{"formula": "α-Al2O3", "case": "(Si_{Al} + Zr_{Al}) complex, charge -1, spin 1/2, about C1 symmetry, nucleus: O with 2 Al at 1.71 to 1.75 Å and 1 Zr at 2.11 Å, 2.11 Å from the atom with the most spin", "xc": "HSE06", "remark": "this charge is never the stable one", "¹⁷O principal hyperfine coupling constant (smallest in magnitude) [MHz]": 1.75, "intermediate-magnitude principal value of the ¹⁷O hyperfine tensor [MHz]": 2.99, "¹⁷O HFC principal value Aii (greatest in magnitude) [MHz]": -18.8, "core-polarization contribution to the ¹⁷O isotropic hyperfine coupling constant [MHz]": 4.50}
{"formula": "MgO", "case": "(Al_{Mg} + Sc_{Mg}) complex, charge +1, spin 1/2, about C2v symmetry, nucleus: O with 6 Mg at 2.07 to 2.11 Å, 4.73 Å from the atom with the most spin, mean of 2 alike", "xc": "HSE06", "¹⁷O principal hyperfine coupling constant (smallest in magnitude) [MHz]": -4.73, "intermediate-magnitude principal value of the ¹⁷O hyperfine tensor [MHz]": -4.78, "¹⁷O HFC principal value Aii (greatest in magnitude) [MHz]": -5.36, "core-polarization contribution to the ¹⁷O isotropic hyperfine coupling constant [MHz]": -0.01}
{"formula": "monoclinic HfO2", "sg": "P21/c", "case": "Si on Hf's site next to W on Hf's site, charge -1, spin 1/2, about C1 symmetry, nucleus: O with 1 W at 2.06 Å and 2 Hf at 2.09 to 2.14 Å, 2.06 Å from the atom with the most spin", "xc": "HSE06", "remark": "may be spin-contaminated", "¹⁷O principal hyperfine coupling constant (smallest in magnitude) [MHz]": 42.3, "intermediate-magnitude principal value of the ¹⁷O hyperfine tensor [MHz]": 46.8, "¹⁷O HFC principal value Aii (greatest in magnitude) [MHz]": 64.3, "core-polarization contribution to the ¹⁷O isotropic hyperfine coupling constant [MHz]": 1.41}
{"formula": "baddeleyite (ZrO2)", "case": "(Ga_{Zr} + V_{O}) complex, charge 0, spin 1/2, on the O site with 3 Zr at a mean 2.09 Å, about C1 symmetry, nucleus: O with 3 Zr at 2.06 to 2.17 Å, 4.58 Å from the atom with the most spin", "xc": "HSE06", "remark": "this charge is never the stable one", "¹⁷O principal hyperfine coupling constant (smallest in magnitude) [MHz]": -6.53, "intermediate-magnitude principal value of the ¹⁷O hyperfine tensor [MHz]": -6.97, "¹⁷O HFC principal value Aii (greatest in magnitude) [MHz]": -21.4, "core-polarization contribution to the ¹⁷O isotropic hyperfine coupling constant [MHz]": 3.45}
{"formula": "cubic Y2O3", "sg": "Ia-3", "case": "Ca on Y's site next to Hf on Y's site, charge -1, spin 1/2, on the Y site with 6 O at a mean 2.28 Å and the Y site with 6 O at a mean 2.28 Å, about C1 symmetry, nucleus: O with 4 Y at 2.21 to 2.28 Å, 4.16 Å from the atom with the most spin", "xc": "HSE06", "¹⁷O principal hyperfine coupling constant (smallest in magnitude) [MHz]": -10.9, "intermediate-magnitude principal value of the ¹⁷O hyperfine tensor [MHz]": -11.3, "¹⁷O HFC principal value Aii (greatest in magnitude) [MHz]": -20.8, "core-polarization contribution to the ¹⁷O isotropic hyperfine coupling constant [MHz]": 1.99}
{"formula": "α-quartz SiO2", "sg": "P3221", "case": "(As_{Si} + S_{O}) complex, charge 0, spin 1/2, about C1 symmetry, nucleus: O with 2 Si at 1.61 Å, 6.27 Å from the atom with the most spin", "xc": "HSE06", "¹⁷O principal hyperfine coupling constant (smallest in magnitude) [MHz]": -3.63, "intermediate-magnitude principal value of the ¹⁷O hyperfine tensor [MHz]": -3.75, "¹⁷O HFC principal value Aii (greatest in magnitude) [MHz]": -8.33, "core-polarization contribution to the ¹⁷O isotropic hyperfine coupling constant [MHz]": 1.09}
{"formula": "β-Ga2O3", "case": "(C_{O} + Cl_{O}) complex, charge 0, spin 1/2, on the O site with 3 Ga at a mean 1.91 Å and the O site with 4 Ga at a mean 2.01 Å, about Cs symmetry, nucleus: O with 3 Ga at 1.83 to 1.96 Å, 2.98 Å from the atom with the most spin, mean of 2 alike", "xc": "HSE06", "remark": "this charge is never the stable one", "¹⁷O principal hyperfine coupling constant (smallest in magnitude) [MHz]": -17.8, "intermediate-magnitude principal value of the ¹⁷O hyperfine tensor [MHz]": -18.1, "¹⁷O HFC principal value Aii (greatest in magnitude) [MHz]": -37.0, "core-polarization contribution to the ¹⁷O isotropic hyperfine coupling constant [MHz]": 4.76}
{"formula": "HfZrO4", "sg": "Pc", "case": "(F_{O} + W_{Hf}) complex, polar orthorhombic phase, Hf and Zr in alternate (001) planes, charge -1, spin 1, on the O site with 2 Hf and 1 Zr at a mean 2.11 Å, about C1 symmetry, nucleus: O with 2 Zr at 2.13 to 2.25 Å, 1 W at 2.15 Å and 1 Hf at 2.21 Å, 2.15 Å from the atom with the most spin", "xc": "HSE06", "¹⁷O principal hyperfine coupling constant (smallest in magnitude) [MHz]": 2.21, "intermediate-magnitude principal value of the ¹⁷O hyperfine tensor [MHz]": -3.75, "¹⁷O HFC principal value Aii (greatest in magnitude) [MHz]": -6.96, "core-polarization contribution to the ¹⁷O isotropic hyperfine coupling constant [MHz]": 2.28}
{"formula": "rutile GeO2", "sg": "P42/mnm", "case": "W on Ge's site, charge +1, spin 1/2, about D2h symmetry, nucleus: O with 3 Ge at 1.87 to 1.91 Å, 4.42 Å from the atom with the most spin, mean of 8 alike", "xc": "HSE06", "¹⁷O principal hyperfine coupling constant (smallest in magnitude) [MHz]": -0.58, "intermediate-magnitude principal value of the ¹⁷O hyperfine tensor [MHz]": -0.59, "¹⁷O HFC principal value Aii (greatest in magnitude) [MHz]": -1.79, "core-polarization contribution to the ¹⁷O isotropic hyperfine coupling constant [MHz]": 0.22}